{"compound": "reaction [Cu(H2O)6]²⁺ + C5H10NO2S⁻ ⇌ [Cu(C5H10NO2S)(H2O)3]⁺ + 3 H2O in aqueous solution", "system": "ligand, in any protonation state: L-methioninate", "method": "ωB97M-V/SMD//B3LYP-D4 with 12 explicit outer waters", "remark": "this method missed its lab check; the method's mean absolute error on like measurements is 2.5 log units", "log10 K_assoc at T = 25 °C": 12.3, "Δ_rG° at 25 °C [kJ/mol]": -69.9}
{"compound": "hydroxyl-covered monoclinic ZrO2(-111) with a bridging OH density of 4.5 × 10¹⁴ cm⁻²", "system": "Cl atom (bonded to Zr of the surface; one of 2 alike) of reacted PCl3 (split into ClP (on O) and 2 × Cl (on Zr)), at a coverage of 0.75/nm²", "method": "HSE06 ΔSCF on r²SCAN+rVV10 geometries", "remark": "not checked against measurements; other products may be lower", "Cl 2p3/2 XPS chemical shift referenced to the Cl atom bonded to P in the free PCl3 molecule [eV]": -4.31}
{"compound": "gas-phase abstraction Sc(Me-amd)Cp2 + H → Sc(CH3NC(CH3)NCH2)Cp2 + H2", "system": "Me-amd: N,N'-dimethylacetamidinate", "method": "r²SCAN-D4//ωB97X-D3(BJ)", "remark": "the same calculation in ωB97M-V missed its lab check on activation energies", "enthalpy of activation at 298 K (doublet pathway, from separated reactants) [kJ/mol]": -24.7}
{"compound": "ferroelectric Pca2_1 ZrO2(001) film sandwiched between Ti-terminated TiN(111) electrodes under short-circuit conditions", "system": "8 cation planes thick, rock-salt TiN strained to fit the film, abrupt single-domain model, polarization counted from cubic fluorite, with 1/2 N added for each outermost cation at its top interface, polarized toward the top interface, planes counted from the interface that the polarization points away from", "method": "r²SCAN+rVV10", "remark": "not checked against measurements", "mean cation Bader charge q_Bader in cation plane 7 [e]": 2.55, "mean cation Bader charge q_Bader in cation plane 8 [e]": 2.36}
{"compound": "low-density non-crystalline InGaZnO4 (mass density 4.75 g/cm³)", "system": "Ga atom (neighbours O at 1.82, 1.82, 1.88 and 1.89 Å; nearest metal Ga at 2.93 Å; 3.99 Å from the defect) at an O vacancy holding one H (charge 0; as H on metal; the missing O was bonded to 1 In, 1 Ga and 1 Zn; nearest metals In at 2.1 Å, Zn at 2.1 Å, Ga at 3.0 Å, Ga at 3.5 Å and Zn at 3.7 Å)", "method": "LAK on r²SCAN geometries", "remark": "a learned potential made the glass; this form is never the stable one in HSE06", "s-channel spin population in the atom's projector augmented-wave sphere [electrons]": 0.001, "p-projected spin density integrated over the atomic PAW sphere [electrons]": 0.001, "d-orbital spin population in the atom's PAW sphere [electrons]": 0.001}
{"compound": "wurtzite Al0.75Sc0.25N with O on 6.25% of the anion sites and compensating vacancies on 2.08% of the cation sites", "system": "(0001) film at -1% biaxial strain, one quasi-random Al35Sc12N45O3 cell, uniform polarization reversal through the layered hexagonal structure", "method": "DFT-r2SCAN", "spontaneous polarisation along c, taken as half the switched charge [μC/cm2]": 118.3}
{"compound": "orthorhombic Co2Si", "space_group": "#62", "system": "randomly distributed Co vacancies, 6.2 per 100 lattice sites, i.e. 9% of the Co sublattice, ferromagnetic initialization, static lattice, directionally averaged, two-current model", "method": "PBEsol + Kubo-Greenwood", "remark": "may be somewhat high, as the method gives the perfect crystal a resistivity too; spin mixing could raise it; unreliable and perhaps mostly an artifact, as the method gives even the perfect crystal a sizable resistivity; the host has few or slow carriers, so it may be off severalfold; any ferromagnetism of this host is weak, and may not be real", "electrical resistivity in the T → 0 limit [μΩ cm]": 142, "residual resistivity per unit defect concentration [μΩ cm per % of sites]": 23}
{"compound": "shorted parallel-plate capacitor made of (0001)-oriented WZ Al0.67Sc0.33N and (001)-oriented, iridium-terminated IrAl electrodes", "system": "8 cation planes thick, ordered alloy with zigzag chains of the rarer cation, CsCl-type IrAl strained to fit the film, abrupt single-domain model, polarized from bottom to top, with one N moved from the film's outermost layer into the electrode at the top interface, one per 83 Å², neutral cell, planes counted from the interface that the polarization points away from", "method": "r²SCAN+rVV10", "remark": "not checked against measurements; the electrode is strained by up to 5.7%", "band shift due to the defect at cation plane 1, relative to E_F [eV]": 0.02, "band shift due to the defect at cation plane 2, relative to E_F [eV]": 0.02, "band shift due to the defect at cation plane 3, relative to E_F [eV]": 0.00, "band shift due to the defect at cation plane 4, relative to E_F [eV]": -0.01, "band shift due to the defect at cation plane 5, relative to E_F [eV]": 0.03, "band shift due to the defect at cation plane 6, relative to E_F [eV]": 0.06}
{"compound": "H interstitial in amorphous In-Mg-O (In:Mg = 5:1)", "system": "structure 6, 145 atoms per cell", "method": "HSE06 + transition-state theory with r²SCAN prefactors", "remark": "a learned potential made the glass; the activation energy is too high, to judge by measurements on In-Ga-Zn oxides", "activation energy of the defect's diffusivity at charge +1, 100 to 400 °C [eV]": 1.52, "log10 D_0 (cm²/s), q = +1, 100–400 °C": -1.2}
{"compound": "Si(100)-(2×1), with one Br on each dimer atom", "system": "one impact of a neutral 15 eV Ar atom, incident along the normal, aimed at a point 0.1 Å from the middle of the widest gap between the top atoms, on a line that passes 1.90 Å from Si 1.2 Å below the top and 0.15 Å from Si 2.5 Å below the top, slab at 0 K, depths below the host's highest atom, negative above it", "method": "r²SCAN molecular dynamics", "remark": "the total energy wasn't well conserved; one trajectory, not a mean", "projectile kinetic energy E_k at time 781.5 fs [eV]": 0.55}
{"compound": "4H-SiC", "system": "oxygen interstitial paired with a titanium-for-silicon substitution, 4H polytype, charge +1, spin 1/2, on the quasi-cubic site of Si, about Cs symmetry, nucleus: Ti with 1 O at 1.93 Å and 5 C at 1.97 to 2.83 Å, part of the defect, 2.35 Å from the atom with the most spin", "method": "DFT-HSE06", "net unpaired spin inside the atomic Voronoi polyhedron [electrons]": 0.136, "p-projected spin magnetization within the atom's PAW sphere [electrons]": 0.004, "d-orbital spin population in the atom's PAW sphere [electrons]": 0.123}
{"compound": "perovskite SrZrO3 with 1 Bi and 1 K for Sr per 8 formula units", "system": "lowest-energy configuration found, zero stress, space group P1, pseudocubic axes with a ≤ b ≤ c", "method": "PBEsol on r²SCAN+rVV10 geometries", "remark": "not checked against measurements; functionals give different space groups", "average Born effective charge of K along the a axis [e]": 1.26, "avg. K Born effective charge (BEC, bb component) [e]": 1.19, "Born effective charge along c averaged over all K ions [e]": 1.14, "average Born effective charge of Zr along the a axis [e]": 5.93, "avg. Zr Born effective charge (BEC, bb component) [e]": 5.86, "Born effective charge along c averaged over all Zr ions [e]": 5.92}
{"compound": "product-complex minimum on the gas-phase potential energy surface for the protolysis Pt(OH)F5 + H2O → Pt(OH)2F4 + HF", "system": "on the triplet surface", "method": "ωB97X-D3(BJ)", "net unpaired spin population on the atoms from the first reactant": 1.10}
{"compound": "amorphous In-Zn-O with In:Zn = 1:3", "system": "Zn atom (bonded to 3 O; to 4 O without the defect; 1.89 Å from the defect) at an O vacancy holding one H (charge -1; as H on metal; the missing O was bonded to 1 In and 3 Zn; nearest metals In at 1.5 Å, Zn at 1.8 Å, Zn at 1.9 Å, Zn at 2.2 Å and In at 3.3 Å)", "method": "HSE06 on r²SCAN geometries", "remark": "such values missed their lab check; a learned potential made the glass; it may ionize in a larger cell; metals trap two of the electrons, and in HSE06 such forms are almost never as stable as charge +1", "⁶⁷Zn quadrupolar coupling constant C_Q [MHz]": 17.7}
{"compound": "wurtzite AlN", "system": "lithium-for-aluminum substitution paired with a hafnium-for-aluminum substitution, charge 0, spin 1/2, about C1 symmetry, nucleus: N with 3 Al at 1.89 to 1.91 Å and 1 Li at 2.26 Å, with the most spin", "method": "PBEsol on HSE06 geometries", "isotropic hyperfine parameter A_iso of ¹⁴N [MHz]": 14.3, "dipolar hyperfine coupling T of ¹⁴N (A∥ = A_iso + 2T) [MHz]": 27.8, "¹⁴N nuclear quadrupole coupling constant [MHz]": 4.28, "net unpaired spin inside the atomic Voronoi polyhedron [electrons]": 0.602}
{"compound": "(0001) face of β-Si3N4 bearing 6.0 NH2 and 6.0 NH per 100 Å²", "system": "reaction N-H* + ScCp3 → N-Sc(C5H5)2* + CpH (first ligand exchange), cell area 1.50 nm²", "method": "r²SCAN+rVV10", "E_HOMO − E_vac of the slab before the reaction step [eV]": -4.24, "lowest unoccupied orbital energy of the unreacted slab on the vacuum scale [eV]": -0.54, "highest occupied level of the slab relative to the vacuum level after the reaction and removal of any gaseous product [eV]": -4.31, "vacuum-referenced LUMO level of the slab after the step and desorption of any gaseous product [eV]": -2.06}
{"compound": "monolayer PbGeSe2 in the SnS structure, Ge and Se on top, Pb and Se at the bottom", "system": "polar displacement along the zigzag axis, polar-form lattice", "method": "DFT (LDA)", "remark": "not checked against measurements", "total energy with respect to the polar structure [meV per 4-atom cell]": 46.89}
{"compound": "reaction Ru(PhEt)(chd)* + O* → Ru(chd)* + cyclo[C(CH2CH3)CH(O)CHCHCHCH]* on Ru(10-11)", "system": "PhEt: ethylbenzene, chd: 1,3-cyclohexadiene", "method": "harmonic transition-state theory on RPBE//rev-vdW-DF2", "remark": "an adsorbate's ring lies on the surface, and has nearly left its metal; a lower path, on which other bonds change too, may exist; only an estimate, as no saddle converged", "log10 of the reverse rate coefficient in s⁻¹ per surface site at 300 °C, for unit coverages of the reacting species": -5.9}
{"compound": "pristine (111) facet of Al", "system": "ordered monolayer of the sulfonic acid C10H5F17O3S (R-SO3H → RSO3* + ½ H2, R = 1H,1H,2H,2H-perfluorodecyl), molecules packed at 3.63 per nm², 1 to a cell", "method": "BEEF-vdW on rev-vdW-DF2 geometries", "remark": "this kind of calculation missed its lab check; such changes were mostly too negative; a thicker slab binds a little more weakly", "ΔΦ [eV]": 0.84}
{"compound": "reaction Cu(P(CH3)3)(acac)* → Cu(P(CH3)3)* + acac* on Al-terminated θ-CuAl2(001) precovered with 21.9 Cu per nm²", "system": "1.83 nm² cell, acac: acetylacetonate", "method": "optB88-vdW//rev-vdW-DF2", "remark": "the same calculation in rev-vdW-DF2 missed its lab check on clean surfaces' barriers; the surface itself rearranges; a bond is so stretched that an adsorbate may be little more than its pieces; the layer rearranges into a lower form than its reference; an adsorbed state may be short-lived; it may split as it lands; the saddle has no imaginary mode on a rigid slab; counts from the reactant's rearranged layer; the layer is metastable", "E_a from the adsorbed reactant [eV]": 0.40}
{"compound": "m-HfO2", "system": "hydrogen interstitial paired with a scandium-for-hafnium substitution, charge -1, spin 1/2, about C1 symmetry, nucleus: Hf with 7 O at 2.08 to 2.24 Å, 3.34 Å from the atom with the most spin", "method": "DD-PBE0 on HSE06 geometries", "remark": "this charge is never the stable one", "net unpaired spin inside the atomic Voronoi polyhedron [electrons]": 0.115}
{"compound": "reaction AlCl* → Al* + Cl* on Al/Rh-terminated RhAl(110) precovered with 4.9 AlCl per nm²", "system": "supercell area of 1.01 nm²", "method": "RPBE//rev-vdW-DF2", "remark": "this method puts whole depositions too far uphill; an adsorbed state may be short-lived", "ΔE_r (each adsorbed species calculated separately) [eV]": 1.50}
{"compound": "amorphous InGaZnO_x (In/Ga/Zn molar ratio 4/1/1)", "system": "O atom (bonded to 3 In and 1 Zn; 2.61 Å from the defect) at an O vacancy holding one H (charge +1; as H on metal; the missing O was bonded to 3 In; nearest metals In at 2.1 Å, In at 2.3 Å, In at 2.5 Å, In at 3.1 Å and In at 3.2 Å)", "method": "HSE06 on r²SCAN geometries", "remark": "such values missed their lab check; a learned potential made the glass", "¹⁷O NMR quadrupolar coupling parameter C_Q [MHz]": 1.98}
{"compound": "reaction Al(CH3)3* → Al(CH3)2* + CH3* on Al/Ni-terminated NiAl(110) precovered with 1.2 dmap per nm²", "system": "1.64 nm² cell, dmap: 1-dimethylamino-2-propoxide", "method": "RPBE//rev-vdW-DF2", "remark": "the layer rearranges into a lower form than its reference; counts from the reactant's rearranged layer; the top may be too high, as its layer is in a higher form than the reactant's; the search may have missed a lower arrangement of the layer", "E_a from the adsorbed reactant [eV]": 0.74}